Sr7Sn23Sb2O32 (No. 1) by HSEsol => E_f -1.63 eV atom⁻¹
Ni2HfGa (Fm-3m) by DFT-r2SCAN => E_f -0.56 eV atom⁻¹
Ti4Ta2InC4Sb2 (No. 156), treated as non-magnetic by DFT-r2SCAN => E_f -0.73 eV atom⁻¹
(NO2)7Pd(NO)(PF6)8 (Pm) by HSE06+D3 => E_f -1.87 eV atom⁻¹
Sc2CI (No. 194) by r2SCAN+rVV10 => E_f -0.93 eV atom⁻¹
Ga7Al7O18 (R32) by r2SCAN+rVV10 => E_f -2.59 eV atom⁻¹
CsRu8Si6As2 (No. 123) by DFT-r2SCAN => E_f -0.57 eV atom⁻¹
Ni3SbAs (No. 187) by DFT-r2SCAN => E_f -0.17 eV atom⁻¹
CsPr5Ru9Ir3Si10Sb2 (No. 25) by DFT-r2SCAN => E_f -0.85 eV atom⁻¹
Ti4Zn2O (No. 227) by DFT-r2SCAN => E_f -0.97 eV atom⁻¹
Mg3Al2As4 (No. 164) by r2SCAN+rVV10 => E_f -0.52 eV atom⁻¹
CoTe (No. 129) by DFT (LDA) => E_f -0.13 eV atom⁻¹; vs experiment: CoTe (P63/mmc): formation enthalpy = -38 kJ/mol (298 K)